single Zr adatom on suspended graphene with a 555-777 divacancy (3 pentagons, 3 heptagons) | rev-vdW-DF2 on r2SCAN+rVV10 geometries (remark: not checked against measurements; a trap on the path costs more to leave; assumes that the spin changes freely) | energy barrier for passing through the monolayer from the landing site: 3.98 eV
single N atom on free-standing 1L h-BN with a single B vacancy rimmed by 3 substitutional O atoms | RPBE-D3(0) on r2SCAN+rVV10 geometries (remark: r2SCAN+rVV10 missed the one such barrier measured; a trap on the path costs more to leave; the highest hop lies on one face, not in the crossing; the atom probably desorbs more easily than it passes; the top is a crossing of two spin states, not a saddle; changing places with one of the sheet's atoms may be far easier; partly strain, at r2SCAN+rVV10's lattice constant) | energy barrier for passing through the sheet from the landing site: 0.72 eV